PbSe (lead selenide) (No. 63), selenium vacancy; DD-RSH-CAM (remark: further charges may be stable); transition level above valence band (+2/0) 0.85 eV; transition level below conduction band (+2/0) 0.36 eV
zinc-blende AsIn (No. 216), titanium-on-indium substitution; DFT-HSE06; transition level above valence band (+1/0) 0.32 eV; transition level below conduction band (+1/0) 0.11 eV